gas-phase dissociative electron attachment e⁻ + InCl2(OPh) → InCl(OPh) + Cl⁻; B2GP-PLYP-D3(BJ)//ωB97X-D3(BJ) (remark: not checked against measurements); 0 K thermochemical threshold energy 0.08 eV
electron-impact ion-pair formation from gas-phase Si(NH2)3 yielding Si(NH2)2⁺ and NH2⁻; CCSD(T)//ωB97X-D3(BJ) (remark: not checked against measurements); 0 K thermochemical threshold energy 9.91 eV
gas-phase dissociative electron attachment e⁻ + ZrF4(py) → ZrF3(py)⁻ (rearranged) + F, py: pyridine; r2SCAN-D4//ωB97X-D3(BJ) (remark: not checked against measurements); 0 K thermochemical threshold energy 4.93 eV
O-loss channel forming V(NH2)3⁻ in DEA to gaseous VO(NH2)3; CCSD(T)//ωB97X-D3(BJ) (remark: not checked against measurements; a large triples correction); 0 K thermochemical threshold energy 6.25 eV
gas-phase ion-pair formation e⁻ + SiF3(dmae) → SiF3⁻ + dmae⁺ (rearranged) + e⁻, dmae: 2-dimethylaminoethoxo; ωB97M-V//ωB97X-D3(BJ) (remark: not checked against measurements); 0 K thermochemical threshold energy 7.95 eV
the gas-phase ion-pair formation e⁻ + Co(SiH3) → Co⁺ + SiH3⁻ + e⁻; ωB97M-V//ωB97X-D3(BJ) (remark: not checked against measurements); 0 K thermochemical threshold energy 8.48 eV
gas-phase dissociative ionization e⁻ + InCl(NMe3) → InCl + NMe3⁺ + 2 e⁻; ωB97M-V//ωB97X-D3(BJ) (remark: not checked against measurements); 0 K thermochemical threshold energy 8.31 eV
process GaHF2(g) + e⁻ → GaHF(g) + F⁺(g) + 2e⁻; r2SCAN-D4//ωB97X-D3(BJ) (remark: not checked against measurements); 0 K thermochemical threshold energy 22.89 eV
the gas-phase dissociative electron attachment e⁻ + C2F3I → CFI + CF2⁻, parent molecule: trifluoroiodoethylene; r2SCAN-D4//ωB97X-D3(BJ) (remark: not checked against measurements); 0 K thermochemical threshold energy 3.41 eV
Cl-loss channel forming CI⁻ in DEA to gaseous CClI; B2GP-PLYP-D3(BJ)//ωB97X-D3(BJ) (remark: not checked against measurements); 0 K thermochemical threshold energy 1.61 eV
gas-phase dissociative ionization e⁻ + Hf(OtBu)4 → Hf(OtBu)3 + OtBu⁺ (rearranged) + 2 e⁻; PBE0-D3(BJ)//ωB97X-D3(BJ) (remark: not checked against measurements); 0 K thermochemical threshold energy 10.98 eV
process SnCl2I(g) + e⁻ → SnCl2(g) + I⁺(g) + 2e⁻; B2GP-PLYP-D3(BJ)//ωB97X-D3(BJ) (remark: not checked against measurements); 0 K thermochemical threshold energy 11.04 eV
the gas-phase ion-pair formation e⁻ + ReI3 → ReI2⁺ + I⁻ + e⁻; PBE0-D3(BJ)//ωB97X-D3(BJ) (remark: not checked against measurements); 0 K thermochemical threshold energy 7.58 eV
the gas-phase dissociative electron attachment e⁻ + AlH2(OH) → AlH2⁻ + OH; r2SCAN-D4//ωB97X-D3(BJ) (remark: not checked against measurements); 0 K thermochemical threshold energy 4.41 eV
H-loss channel forming SiO⁻ in DEA to gaseous Si(O)H; PBE0-D3(BJ)//ωB97X-D3(BJ) (remark: not checked against measurements); 0 K thermochemical threshold energy 0.79 eV
Br-loss channel forming MoCl2Br2⁻ in DEA to gaseous MoCl2Br3; PBE0-D3(BJ)//ωB97X-D3(BJ) (remark: not checked against measurements); 0 K thermochemical threshold energy -1.51 eV
the gas-phase dissociative ionization e⁻ + SrCl2 → SrCl + Cl⁺ + 2 e⁻; PBE0-D3(BJ)//ωB97X-D3(BJ) (remark: not checked against measurements); 0 K thermochemical threshold energy 17.76 eV
process InF2(NH2)(g) + e⁻ → InF(NH2)(g) + F⁺(g) + 2e⁻; B2GP-PLYP-D3(BJ)//ωB97X-D3(BJ) (remark: not checked against measurements); 0 K thermochemical threshold energy 21.94 eV
gas-phase dissociative electron attachment e⁻ + SnMeF2 → SnMeF⁻ + F; ωB97M-V//ωB97X-D3(BJ) (remark: not checked against measurements); 0 K thermochemical threshold energy 2.67 eV
gas-phase dissociative ionization e⁻ + MoO2Cl(OMe) → MoO2(OMe) + Cl⁺ + 2 e⁻; B2GP-PLYP-D3(BJ)//ωB97X-D3(BJ) (remark: not checked against measurements); 0 K thermochemical threshold energy 17.33 eV
gas-phase dipolar dissociation e⁻ + IrCl(PF3)2 → IrCl(PF3)⁻ + PF3⁺ + e⁻; B2GP-PLYP-D3(BJ)//ωB97X-D3(BJ) (remark: not checked against measurements; includes a large, rough spin-orbit shift); 0 K thermochemical threshold energy 10.59 eV
the gas-phase dissociative electron attachment e⁻ + ZrCl3Br → ZrCl2Br + Cl⁻; PBE0-D3(BJ)//ωB97X-D3(BJ) (remark: not checked against measurements); 0 K thermochemical threshold energy 1.34 eV
process Mo(CF3)Cl5(g) + e⁻ → Mo(CF3)Cl4(g) + Cl⁺(g) + 2e⁻; PBE0-D3(BJ)//ωB97X-D3(BJ) (remark: not checked against measurements); 0 K thermochemical threshold energy 14.42 eV
the gas-phase dissociative electron attachment e⁻ + Si2Cl6 → Si(SiCl3)Cl2 + Cl⁻; CCSD(T)//ωB97X-D3(BJ) (remark: not checked against measurements); 0 K thermochemical threshold energy 1.08 eV
the gas-phase ion-pair formation e⁻ + IrHCl3 → IrCl3⁺ + H⁻ + e⁻; PBE0-D3(BJ)//ωB97X-D3(BJ) (remark: not checked against measurements; a ground state's spin is unsure); 0 K thermochemical threshold energy 11.39 eV
the gas-phase dissociative ionization e⁻ + TaMeCl → TaMe + Cl⁺ + 2 e⁻; ωB97M-V//ωB97X-D3(BJ) (remark: not checked against measurements; a ground state's spin is unsure); 0 K thermochemical threshold energy 17.67 eV
the gas-phase dissociative electron attachment e⁻ + InF → In + F⁻; PBE0-D3(BJ)//ωB97X-D3(BJ) (remark: not checked against measurements); 0 K thermochemical threshold energy 2.00 eV
gas-phase dissociative ionization e⁻ + AlCl2(Me-amd) → AlCl2⁺ + Me-amd + 2 e⁻, Me-amd: N,N'-dimethylacetamidinato; PBE0-D3(BJ)//ωB97X-D3(BJ) (remark: not checked against measurements); 0 K thermochemical threshold energy 13.09 eV
Cl-loss channel forming RhBr2⁻ in DEA to gaseous RhClBr2; B2GP-PLYP-D3(BJ)//ωB97X-D3(BJ) (remark: not checked against measurements; a ground state's spin is unsure); 0 K thermochemical threshold energy -1.09 eV
gas-phase dissociative electron attachment e⁻ + SiMe(OMe)2 → SiMe(OMe) + OCH3⁻; CCSD(T)//ωB97X-D3(BJ) (remark: not checked against measurements); 0 K thermochemical threshold energy 1.80 eV
gas-phase dissociative ionization e⁻ + Ru(CO)4(PMe3) → Ru(CO)3(PMe3) + CO⁺ + 2 e⁻; PBE0-D3(BJ)//ωB97X-D3(BJ) (remark: not checked against measurements); 0 K thermochemical threshold energy 15.58 eV
gas-phase dissociative ionization e⁻ + ZrCp(OH)3 → ZrCp(OH)2 + OH⁺ + 2 e⁻; ωB97M-V//ωB97X-D3(BJ) (remark: not checked against measurements); 0 K thermochemical threshold energy 18.01 eV